Computed values

Cd2Ge2Sb3P [C2] by the study of doping limits (r2SCAN+rVV10, against HSE06's band edges) → n-type doping limit below the conduction band minimum -0.26 eV, EF − EV at the p-type doping limit -0.38 eV, larger of the n-type and p-type doping limits -0.26 eV
α-zirconium by DFT (r2SCAN) → shear modulus G 41 GPa, modulus of elasticity 108 GPa [observed: shear modulus 33 GPa (hexagonal), Young's modulus 96.5 GPa (298 K)]
Bi7CrCu16O32 [C2, No. 5] by r2SCAN+U → calculated density 7.93 g/cc, formation energy with respect to competing phases 67 meV/atom
CoCuHf2Sn2 [I-42d, No. 122], (110) surface plane, treated as non-magnetic by DFT (r2SCAN) → surface formation energy 2.00 J m-2
LaAg2Al2 [P4/nmm], (100) surface by DFT (r2SCAN) → electron work function 3.82 eV
N3ScY2 [P-3m1, No. 164] by r2SCANh → net spin moment 0.00 μB per atom
AsIn3S2 [Immm, No. 71], (110) surface plane by DFT (r2SCAN) → surface formation energy 0.25 J m-2
CoLi2O4Sr [I-42m, No. 121] by DFT (r2SCAN) → largest atom-resolved magnetic moment 2.99 Bohr magnetons, saturation magnetization 0.62 T, energetic preference for ferromagnetism over the lowest-lying alternative ordering 18 meV per magnetic atom